compound & symmetry & case & functional & remark & mean density of states in a window of roughly ±0.2 eV centred on E_F [states/eV per atom] \\
\hline
VPbS2 & P63/mmc & -3% biaxial strain in the (11-20) plane, other dimensions held & r2SCAN & doubtful & 0.292 \\